Calculated properties

| Formula | Symmetry | Method | Result |
|---|---|---|---|
| Ba5 Y1 | P4/mmm, no. 123 | r2SCAN | electrons per atom (filled shells, Ba 5p) 6.0; band centre from the Fermi level (filled shells, Ba 5p) -14.54 eV; electrons per atom (filled shells, Y 4d) 2.1; band centre from the Fermi level (filled shells, Y 4d) -0.51 eV |
| Be1 C1 N2 | Cm, no. 8 | r2SCAN+rVV10 | electron mass within layers 0.83 m_e; electron density of states mass 2.4 m_e; effective density of conduction states at 300 K 9.6e+19 per cm³; distance to the next conduction band 3.98 eV; hole mass 0.99 m_e; hole mass within layers 0.66 m_e |
| Bi1 C1 Mg1 Y2 | P4/mmm, no. 123 | r2SCAN | wavelength (dip in reflectance) 650 nm; reflectance (dip in reflectance) 38 % |
| C3 N3 Sb2 Zr8 | P-3m1, no. 164 | r2SCAN | interband ε2 (0.5 eV) 65; interband ε2 (0.75 eV) 53; interband ε2 (1 eV) 38; interband ε2 (1.25 eV) 37; interband ε2 (1.5 eV) 27; interband ε2 (2 eV) 17 |
| Hf1 O8 P2 Sr1 | C2/m, no. 12 | r2SCAN | hole mass (along b) 2.2 m_e; hole mass (at 20° from [10−1]) 4.0 m_e |
| Y4RhTe2Se | P2/m | r2SCAN+rVV10 | elastic constant (C11) 107 GPa; elastic constant (C12) 43.0 GPa; elastic constant (C13) 47.0 GPa; elastic constant (C22) 117 GPa; elastic constant (C23) 50.1 GPa; elastic constant (C33) 104 GPa |
| In3 Ru1 Sc3 Si2 | P-62m, no. 189 | r2SCAN | nearest neighbours (In–Si) 2.67 Å; nearest neighbours (Ru–In) 2.72 Å; nearest neighbours (Sc–Ru) 2.85 Å |
| Mn1 Se4 Sn1 Zn1 | Imma, no. 74 | r2SCAN | electrons per atom (filled shells, Zn 3d) 10; band centre from the Fermi level (filled shells, Zn 3d) -7.43 eV; electrons per atom (filled shells, Mn 3d) 5.3; band centre from the Fermi level (filled shells, Mn 3d) -3.29 eV; electrons per atom (filled shells, Sn 5s) 1.3; band centre from the Fermi level (filled shells, Sn 5s) -8.27 eV |